Relaxed structures from a DFT study of interstitial Na at the Cd core of the 30° Shockley partial in CdTe (F-43m)

They can include metastable forms and reference structures, such as a clean host or a free molecule. Learned potentials proposed many of the starting structures, and made any amorphous part.

The defect in the dipole's cell (Cd288NaTe288), relaxed in r2SCAN:
577
Lattice="24.8616 -22.7179 1.0841 23.4425 22.7179 -1.3517 0 0 18.5481" pbc="T T T"
Cd 33.176 11.881 -0.668
Te 30.52 10.888 -0.552
Cd 17.087 11.749 -0.557
Te 17.123 14.62 -0.561
Te 19.815 7.052 -0.489
Te 27.888 7.087 -0.454
Cd 30.541 8.064 -0.528
Te 22.481 10.841 -0.488
Cd 25.156 11.798 -0.489
Te 25.176 14.637 -0.465
Cd 19.821 15.546 -0.474
Cd 27.853 15.612 -0.508
Cd 27.955 4.258 -0.355
Cd 22.489 7.995 -0.447
Te 19.876 18.402 -0.403
Te 27.898 18.445 -0.424
Cd 22.579 19.371 -0.38
Te 30.894 -0.508 -0.121
Cd 17.448 0.373 -0.055
Cd 25.518 0.468 -0.131
Cd 33.508 0.51 -0.105
Te 28.403 -4.27 0.075
Te 20.352 -4.249 0.125
Cd 23.009 -3.31 0.062
Te 33.903 -8.049 0.248
Te 36.61 -4.238 0.227
Cd 31.068 -3.342 0.152
Te 17.764 -8.031 0.342
Cd 36.599 -7.167 0.327
Cd 15.044 -3.242 0.341
Cd 12.417 -7.07 0.612
Te 9.738 -8.026 0.729
Te 12.4 -4.276 0.689
Cd 39.396 -3.539 0.769
Cd 7.137 -3.279 0.847
Te 47.582 -0.501 0.847
Te 39.57 -0.566 0.887
Cd 44.942 0.474 0.899
Te 7.233 -0.448 0.963
Cd 4.599 0.5 1.084
Te 4.87 3.332 1.323
Cd 7.594 4.249 1.335
Cd 39.95 4.403 1.316
Te 7.651 7.103 1.441
Te 39.928 7.197 1.401
Cd 37.257 0.777 1.634
Te 13.118 3.176 1.617
Te 37.255 3.525 1.638
Cd 10.37 7.967 1.555
Cd 34.532 8.145 1.626
Te 34.53 10.951 1.641
Cd 13.067 11.761 1.649
Te 15.763 7.03 1.737
Cd 15.777 4.162 1.785
Te 31.902 7.114 1.784
Cd 18.442 7.968 1.82
Te 18.444 10.828 1.77
Te 26.506 10.863 1.828
Cd 21.126 11.767 1.828
Cd 29.174 11.835 1.77
Te 21.159 14.618 1.843
Te 29.182 14.662 1.803
Te 21.267 3.298 1.938
Cd 31.934 4.295 1.87
Te 23.86 7.075 1.878
Cd 26.527 8.028 1.863
Cd 23.843 15.578 1.855
Te 23.895 18.421 1.933
Cd 26.583 19.401 1.901
Cd 13.597 0.305 1.985
Te 29.311 3.292 1.97
Cd 23.93 4.236 1.973
Te 26.879 -0.492 2.195
Te 34.888 -0.497 2.231
Cd 21.509 0.471 2.178
Cd 29.524 0.468 2.181
Te 18.873 -0.486 2.259
Cd 24.401 -18.443 2.434
Te 24.371 -4.258 2.386
Cd 27.035 -3.325 2.384
Te 21.709 -19.419 2.503
Te 24.468 -15.608 2.524
Cd 27.158 -14.66 2.498
Te 27.172 -11.817 2.523
Cd 29.86 -10.893 2.542
Te 21.778 -8.026 2.541
Te 29.845 -8.041 2.499
Cd 24.449 -7.091 2.486
Te 32.494 -4.273 2.453
Cd 35.173 -3.359 2.523
Cd 19.005 -3.308 2.451
Cd 19.178 -14.607 2.617
Te 35.242 -11.879 2.626
Cd 21.821 -10.852 2.566
Cd 32.53 -7.139 2.564
Te 16.369 -4.284 2.624
Te 19.144 -11.793 2.663
Te 37.945 -8.074 2.67
Cd 16.419 -7.091 2.67
Cd 13.771 -10.844 2.844
Te 13.753 -8.037 2.912
Cd 40.657 -7.236 2.869
Te 40.76 -4.36 3.032
Cd 43.466 -3.371 3.021
Cd 11.125 -3.277 3.035
Cd 8.411 -7.072 3.056
Te 8.441 -4.255 3.146
Te 43.586 -0.52 3.205
Te 11.189 -0.474 3.329
Cd 8.58 0.536 3.262
Cd 40.986 0.523 3.25
Te 3.263 -0.476 3.393
Cd 0.618 0.48 3.442
Te 41.179 3.323 3.611
Te 8.949 3.344 3.661
Cd 38.586 8.13 3.737
Cd 11.72 4.171 3.866
Te 11.7 7.039 3.898
Te 35.9 7.223 3.931
Cd 35.848 4.431 3.972
Te 14.409 10.815 3.981
Cd 33.176 11.882 3.969
Te 17.212 3.279 4.147
Cd 14.398 7.938 4.053
Cd 30.542 8.063 4.105
Te 22.482 10.845 4.148
Te 30.52 10.887 4.083
Cd 17.098 11.728 4.098
Cd 25.157 11.801 4.148
Te 17.141 14.591 4.108
Cd 27.854 15.614 4.128
Te 33.286 3.319 4.197
Cd 19.88 4.216 4.246
Te 19.818 7.064 4.153
Te 27.888 7.086 4.182
Cd 22.493 8 4.192
Te 25.177 14.64 4.17
Cd 19.828 15.543 4.168
Te 27.9 18.446 4.207
Te 25.305 3.296 4.302
Cd 27.955 4.256 4.281
Te 19.901 18.396 4.258
Cd 22.596 19.37 4.268
Te 14.904 -0.505 4.494
Te 22.875 -0.481 4.505
Te 30.875 -0.511 4.517
Cd 25.523 0.469 4.503
Cd 33.48 0.517 4.537
Cd 17.524 0.47 4.581
Te 25.707 -19.405 4.747
Cd 28.408 -18.445 4.729
Te 28.416 -4.267 4.707
Cd 23.018 -3.31 4.702
Cd 20.431 -18.43 4.832
Te 28.486 -15.601 4.814
Cd 31.188 -14.679 4.848
Cd 23.151 -14.647 4.847
Cd 25.83 -10.874 4.841
Te 25.802 -8.035 4.806
Cd 28.478 -7.11 4.811
Te 20.365 -4.259 4.769
Cd 31.091 -3.351 4.756
Te 20.468 -15.605 4.926
Te 23.149 -11.814 4.881
Te 31.209 -11.825 4.863
Cd 33.91 -10.934 4.946
Te 33.91 -8.06 4.884
Cd 20.43 -7.082 4.864
Te 36.615 -4.227 4.855
Cd 15.025 -3.281 4.94
Cd 17.802 -10.853 4.991
Te 17.768 -8.039 4.983
Cd 36.591 -7.116 4.972
Te 15.121 -11.78 5.151
Cd 12.418 -7.082 5.247
Te 12.394 -4.279 5.349
Cd 39.308 -3.389 5.284
Te 9.736 -8.024 5.367
Cd 7.14 -3.283 5.474
Te 39.572 -0.51 5.528
Te 47.582 -0.502 5.485
Cd 44.94 0.468 5.541
Te 7.249 -0.45 5.586
Cd 4.612 0.502 5.716
Cd 12.494 0.3 5.829
Te 4.88 3.334 5.958
Cd 7.61 4.246 5.993
Cd 39.952 4.387 5.952
Te 39.929 7.185 6.038
Te 7.658 7.1 6.086
Cd 37.221 0.77 6.209
Te 13.035 3.165 6.184
Cd 10.38 7.95 6.239
Te 37.252 3.522 6.27
Cd 34.533 8.143 6.258
Te 34.531 10.949 6.276
Cd 13.064 11.775 6.285
Cd 15.745 4.065 6.444
Te 15.739 6.963 6.38
Te 31.9 7.119 6.422
Te 18.444 10.792 6.418
Cd 29.172 11.832 6.406
Te 29.178 14.659 6.44
Cd 31.932 4.3 6.507
Te 23.864 7.076 6.515
Cd 18.412 7.928 6.466
Cd 26.53 8.028 6.499
Te 26.505 10.863 6.465
Cd 21.121 11.752 6.468
Te 21.162 14.605 6.484
Cd 23.844 15.572 6.495
Cd 26.598 19.4 6.54
Te 21.275 3.298 6.581
Te 29.311 3.291 6.607
Cd 23.936 4.238 6.612
Te 23.913 18.415 6.575
Te 26.874 -0.492 6.835
Cd 21.522 0.469 6.811
Cd 29.519 0.467 6.823
Te 18.885 -0.478 6.89
Te 34.873 -0.508 6.857
Te 24.38 -4.256 7.025
Cd 27.047 -3.326 7.017
Te 21.71 -19.423 7.14
Cd 24.398 -18.444 7.071
Cd 27.156 -14.659 7.133
Te 29.845 -8.04 7.133
Cd 24.451 -7.089 7.123
Te 32.49 -4.273 7.083
Cd 35.177 -3.378 7.138
Cd 18.987 -3.305 7.07
Te 24.468 -15.609 7.159
Te 27.171 -11.816 7.159
Cd 21.822 -10.852 7.205
Cd 29.858 -10.89 7.175
Te 21.78 -8.026 7.183
Cd 32.531 -7.135 7.188
Cd 19.176 -14.61 7.255
Te 35.246 -11.889 7.274
Te 19.146 -11.796 7.302
Te 37.946 -8.065 7.3
Cd 16.419 -7.075 7.298
Te 16.354 -4.272 7.255
Cd 13.77 -10.838 7.48
Cd 40.643 -7.175 7.491
Te 13.755 -8.032 7.551
Te 40.71 -4.304 7.568
Cd 43.422 -3.368 7.649
Cd 8.404 -7.071 7.694
Cd 11.082 -3.216 7.665
Te 8.423 -4.257 7.785
Te 43.589 -0.519 7.85
Cd 40.981 0.517 7.846
Cd 8.645 0.427 7.902
Te 3.272 -0.476 8.024
Cd 0.626 0.481 8.074
Te 11.234 -0.486 8.159
Te 8.93 3.281 8.31
Te 41.184 3.318 8.251
Cd 38.588 8.131 8.367
Cd 11.703 4.027 8.524
Cd 35.849 4.433 8.596
Te 11.709 6.945 8.551
Te 35.901 7.226 8.566
Te 14.403 10.809 8.611
Cd 33.174 11.885 8.599
Cd 14.379 7.931 8.675
Cd 30.54 8.064 8.744
Te 30.519 10.888 8.72
Cd 17.09 11.735 8.722
Te 17.133 14.6 8.718
Te 17.201 3.227 8.793
Te 33.287 3.322 8.833
Te 19.816 7.05 8.791
Te 27.888 7.086 8.82
Cd 22.49 7.994 8.828
Te 22.482 10.84 8.789
Cd 25.157 11.798 8.786
Te 25.177 14.637 8.811
Cd 19.824 15.542 8.799
Cd 27.854 15.613 8.766
Te 25.307 3.295 8.942
Cd 19.853 4.199 8.877
Cd 27.957 4.256 8.918
Te 19.9 18.396 8.87
Te 27.899 18.445 8.854
Cd 22.595 19.37 8.895
Te 14.864 -0.552 8.957
Te 22.872 -0.479 9.148
Cd 25.522 0.468 9.145
Te 30.88 -0.51 9.157
Cd 17.448 0.372 9.219
Cd 33.487 0.519 9.159
Te 28.421 -4.266 9.344
Cd 23.008 -3.31 9.332
Te 25.71 -19.404 9.382
Cd 28.41 -18.445 9.361
Te 28.483 -15.601 9.449
Te 25.805 -8.035 9.443
Cd 28.482 -7.11 9.445
Te 20.352 -4.249 9.398
Cd 31.098 -3.351 9.386
Cd 20.43 -18.431 9.467
Cd 31.181 -14.672 9.48
Cd 23.155 -14.647 9.484
Te 23.153 -11.815 9.518
Te 31.207 -11.818 9.498
Cd 25.833 -10.874 9.478
Te 33.91 -8.045 9.517
Cd 20.426 -7.072 9.5
Te 36.615 -4.221 9.493
Te 20.472 -15.606 9.563
Cd 33.905 -10.913 9.573
Cd 17.801 -10.846 9.625
Te 17.764 -8.031 9.616
Cd 36.595 -7.109 9.599
Cd 15.043 -3.241 9.614
Te 15.121 -11.779 9.785
Cd 12.416 -7.069 9.885
Cd 39.318 -3.388 9.86
Te 9.736 -8.023 10.001
Te 12.399 -4.275 9.963
Cd 7.138 -3.279 10.123
Te 47.592 -0.502 10.121
Te 39.581 -0.509 10.155
Te 7.233 -0.447 10.238
Cd 44.952 0.47 10.172
Cd 4.599 0.501 10.357
Te 4.87 3.334 10.596
Cd 7.594 4.251 10.609
Cd 39.955 4.393 10.58
Te 7.653 7.105 10.714
Te 39.93 7.19 10.672
Cd 37.239 0.78 10.84
Cd 10.371 7.971 10.829
Te 13.118 3.177 10.891
Te 37.253 3.531 10.902
Cd 34.525 8.159 10.882
Te 34.528 10.962 10.909
Cd 13.067 11.773 10.919
Te 15.764 7.031 11.011
Cd 29.175 11.835 11.044
Cd 15.777 4.163 11.059
Cd 31.933 4.298 11.142
Te 31.9 7.118 11.059
Cd 18.442 7.969 11.099
Cd 26.528 8.028 11.136
Te 18.445 10.829 11.053
Te 26.507 10.863 11.103
Cd 21.127 11.767 11.104
Te 21.159 14.619 11.121
Te 29.183 14.663 11.078
Cd 23.844 15.579 11.132
Te 21.268 3.298 11.214
Te 29.312 3.292 11.246
Cd 23.931 4.237 11.247
Te 23.862 7.076 11.153
Te 23.895 18.421 11.217
Cd 26.583 19.401 11.18
Cd 13.597 0.306 11.259
Te 18.873 -0.485 11.533
Te 26.884 -0.489 11.474
Te 34.89 -0.503 11.489
Cd 21.51 0.471 11.452
Cd 29.532 0.469 11.463
Cd 27.035 -3.324 11.642
Cd 24.404 -18.443 11.708
Te 24.372 -4.257 11.655
Te 32.498 -4.271 11.72
Cd 19.006 -3.307 11.725
Te 21.715 -19.421 11.776
Te 24.471 -15.608 11.797
Cd 27.159 -14.659 11.772
Te 27.174 -11.816 11.797
Cd 21.822 -10.851 11.838
Cd 29.861 -10.892 11.814
Te 21.779 -8.026 11.814
Te 29.846 -8.04 11.77
Cd 24.45 -7.09 11.757
Cd 32.531 -7.137 11.825
Cd 35.184 -3.372 11.775
Cd 19.178 -14.608 11.887
Te 35.243 -11.875 11.897
Te 19.145 -11.794 11.935
Te 37.944 -8.062 11.934
Cd 16.42 -7.09 11.943
Te 16.369 -4.282 11.897
Cd 13.772 -10.84 12.116
Cd 40.65 -7.205 12.118
Te 40.748 -4.323 12.134
Te 13.753 -8.033 12.185
Cd 8.412 -7.071 12.33
Cd 43.462 -3.372 12.277
Cd 11.125 -3.275 12.31
Te 8.441 -4.254 12.421
Cd 41.019 0.53 12.421
Te 43.608 -0.523 12.489
Cd 8.58 0.537 12.537
Te 11.189 -0.472 12.604
Te 3.266 -0.475 12.669
Cd 0.621 0.481 12.718
Te 8.949 3.346 12.935
Te 41.185 3.319 12.882
Cd 38.592 8.136 13.002
Cd 11.72 4.174 13.14
Cd 35.829 4.477 13.197
Te 11.701 7.043 13.172
Te 35.895 7.26 13.195
Te 14.41 10.821 13.25
Cd 33.178 11.883 13.243
Cd 14.399 7.942 13.325
Te 17.212 3.28 13.421
Te 19.819 7.065 13.43
Cd 30.542 8.066 13.379
Te 22.483 10.846 13.425
Te 30.521 10.89 13.358
Cd 17.092 11.755 13.368
Cd 25.159 11.801 13.423
Te 17.127 14.624 13.37
Te 25.177 14.64 13.446
Cd 19.825 15.547 13.44
Cd 27.855 15.614 13.403
Te 33.291 3.321 13.473
Cd 19.88 4.218 13.521
Te 27.889 7.088 13.456
Cd 22.494 8.002 13.467
Te 19.875 18.402 13.531
Te 27.899 18.446 13.485
Cd 22.577 19.37 13.543
Te 25.306 3.297 13.577
Cd 27.955 4.258 13.554
Te 14.904 -0.504 13.768
Te 22.876 -0.481 13.779
Te 30.899 -0.5 13.803
Cd 25.523 0.47 13.777
Cd 33.511 0.517 13.786
Cd 17.524 0.471 13.854
Te 25.709 -19.404 14.023
Cd 28.409 -18.444 14.004
Te 20.366 -4.258 14.042
Te 28.398 -4.268 13.975
Cd 23.02 -3.31 13.972
Cd 31.064 -3.342 13.988
Cd 20.434 -18.428 14.1
Te 28.488 -15.6 14.088
Cd 31.191 -14.678 14.121
Cd 23.153 -14.647 14.119
Te 31.212 -11.822 14.136
Cd 25.829 -10.875 14.113
Te 25.799 -8.036 14.079
Cd 20.432 -7.081 14.137
Cd 28.476 -7.113 14.078
Te 36.634 -4.204 14.147
Te 20.469 -15.603 14.198
Te 23.149 -11.814 14.154
Cd 33.914 -10.93 14.216
Te 33.916 -8.052 14.152
Cd 36.599 -7.113 14.237
Cd 15.027 -3.28 14.215
Cd 17.804 -10.849 14.263
Te 17.77 -8.036 14.256
Te 15.123 -11.775 14.423
Cd 39.399 -3.42 14.395
Cd 12.419 -7.08 14.521
Te 9.737 -8.023 14.642
Te 12.395 -4.277 14.623
Cd 7.141 -3.283 14.75
Te 39.558 -0.471 14.77
Te 47.584 -0.502 14.762
Cd 44.948 0.479 14.821
Te 7.249 -0.45 14.861
Cd 4.613 0.502 14.992
Cd 12.494 0.301 15.102
Te 4.881 3.334 15.233
Cd 39.967 4.4 15.213
Cd 37.178 0.906 15.278
Cd 7.611 4.246 15.267
Te 39.934 7.197 15.308
Te 7.658 7.101 15.36
Te 13.035 3.167 15.458
Te 37.235 3.617 15.519
Cd 10.381 7.951 15.512
Cd 34.532 8.147 15.538
Te 34.532 10.953 15.553
Cd 13.066 11.766 15.556
Cd 15.745 4.068 15.717
Te 15.74 6.966 15.652
Te 31.9 7.12 15.697
Cd 18.409 7.94 15.737
Te 18.438 10.806 15.686
Te 26.507 10.863 15.74
Cd 21.119 11.756 15.741
Cd 29.174 11.832 15.682
Te 29.18 14.66 15.715
Cd 31.931 4.303 15.778
Te 23.865 7.077 15.789
Cd 26.531 8.029 15.774
Te 21.156 14.61 15.757
Cd 23.841 15.573 15.768
Te 23.9 18.417 15.849
Cd 26.589 19.399 15.814
Te 21.275 3.298 15.855
Te 29.311 3.294 15.881
Cd 23.936 4.239 15.886
Te 26.877 -0.49 16.109
Te 34.945 -0.531 16.146
Cd 21.52 0.469 16.085
Cd 29.52 0.471 16.101
Te 18.884 -0.478 16.164
Cd 24.399 -18.443 16.347
Te 24.376 -4.256 16.299
Cd 18.99 -3.305 16.344
Cd 27.041 -3.323 16.291
Te 21.708 -19.415 16.416
Te 24.465 -15.609 16.433
Cd 27.154 -14.663 16.407
Te 27.165 -11.822 16.433
Cd 29.852 -10.904 16.449
Te 29.828 -8.054 16.407
Cd 24.451 -7.089 16.397
Te 32.387 -4.311 16.357
Cd 35.034 -3.491 16.38
Cd 19.183 -14.603 16.526
Te 35.245 -11.886 16.548
Cd 21.824 -10.85 16.478
Te 21.78 -8.024 16.457
Cd 32.518 -7.182 16.458
Te 16.356 -4.271 16.529
Te 19.147 -11.79 16.575
Te 37.948 -8.067 16.565
Cd 16.42 -7.075 16.572
Cd 13.771 -10.837 16.753
Te 13.756 -8.031 16.824
Cd 40.636 -7.151 16.758
Te 40.653 -4.255 16.838
Cd 43.399 -3.361 16.924
Cd 11.084 -3.215 16.939
Cd 8.407 -7.072 16.97
Na 37.861 -1.938 16.987
Te 8.425 -4.258 17.059
Te 43.579 -0.513 17.119
Cd 40.98 0.535 17.135
Cd 8.646 0.427 17.176
Te 3.27 -0.477 17.299
Te 11.235 -0.485 17.433
Cd 0.625 0.48 17.353
Te 41.168 3.328 17.526
Te 8.93 3.281 17.584
Cd 38.589 8.132 17.641
Cd 11.704 4.028 17.797
Te 11.709 6.946 17.824
Te 35.901 7.228 17.846
Cd 35.835 4.435 17.895
Cd 14.38 7.93 17.949
Te 14.403 10.809 17.885
Te 17.201 3.228 18.066
Te 33.283 3.309 18.103
Cd 19.852 4.201 18.149
Te 14.864 -0.553 18.231
Te 25.306 3.296 18.215
Te 22.87 -0.48 18.421
Cd 28.409 -18.447 18.636
Te 25.708 -19.405 18.658
Cd 20.424 -18.429 18.744
Te 28.482 -15.603 18.724
Te 25.801 -8.037 18.718
Cd 28.478 -7.115 18.725
Te 20.467 -15.604 18.837
Cd 31.18 -14.675 18.755
Cd 23.152 -14.649 18.759
Te 23.15 -11.817 18.793
Te 31.205 -11.821 18.772
Cd 25.83 -10.876 18.754
Cd 20.426 -7.072 18.775
Cd 33.903 -10.921 18.851
Cd 17.801 -10.845 18.9
Te 15.121 -11.778 19.059
